Calculated properties

r²SCAN shifted to the HSE06 gap run on SrGa2P2 (P2/m) finished: computed offset of the absorption onset above the band gap = 0.78 eV, energy at which direct absorption first reaches 10 per micrometre = 2.54 eV, α_dir(589 nm) = 2.9 per μm, ideal solar cell efficiency for a 0.5 μm thick absorber with direct absorption only = 15.4 %
r²SCAN+U shifted to the HSE06 gap run on VSi2O6 (C2/c) finished: computed offset of the absorption onset above the band gap = 0.03 eV, energy at which direct absorption first reaches 10 per micrometre = 4.48 eV, α_dir(589 nm) = 0.00 per μm, ideal solar cell efficiency for a 0.5 μm thick absorber with direct absorption only = 8.2 %